Simulation summary

At the PBEsol on HSE06 geometries level, interstitial Sc in diamond cubic Si (Fd-3m) (charge 0, spin 3/2, about Td symmetry, nucleus: Si with 4 Si at 2.34 to 2.45 Å and 1 Sc at 2.79 Å, 2.79 Å from the atom with the most spin, mean of 6 alike) (remark: the ground state is unsure; sensitive to the k-mesh) shows a ∫(ρ↑ − ρ↓) dV over the atom's Voronoi cell of 0.103 electrons.